r²SCAN+rVV10 gives the reaction Al* + 3 HCl(g) + TMEDA(g) → Al vacancy holding 3 H + AlCl3(TMEDA)(g) (TMEDA = tetramethylethylenediamine) at a top Al atom (originally bonded to 3 O) on clean surface of amorphous Al2O3 (1.11 nm² cell) (remark: not checked against measurements; one patch of a glass that a learned potential made) a net reaction energy per atom removed of -4.01 eV.